formula & space group & functional & volume [Å³/atom] \\
\hline
PdRu$_3$Si$_4$ & Amm2 & MACE-MPA-0 (machine-learned potential) & 13.5 \\